r²SCAN+rVV10 predicts that the reaction HfCpCl3 → C5H4Cl3Hf* + H* (by C-H scission, with the H going to the surface's N; HfCpCl3 = trichloro(cyclopentadienyl)hafnium) on clean TiN (100) facet (1.16 nm² cell) has a Bader charge of the reacting Ti atom at the transition state of 1.81 e, a Bader charge of the reacting N atom at the transition state of -1.75 e, a Bader charge of the reacting C atom at the transition state of -0.56 e and a Bader charge of the reacting H atom at the transition state of 0.37 e.